First-principles data

We ran GFN1-xTB (tight binding) on Al8P3NAs4 (R3m, no. 160) (remark: without LO-TO splitting) and found that its highest Γ-point phonon frequency is 429 cm-1. We ran PBE+D2 on Sr2MnFeO6 (P4/mmm, no. 123) (biaxially strained by +1.6% in the (100) plane) and found that its DOS within ~0.2 eV of E_F is 0.223 states/eV per atom, its spin polarisation near the Fermi level is 37.51 % and its largest local magnetic moment (spin contribution) is 2.838 μB.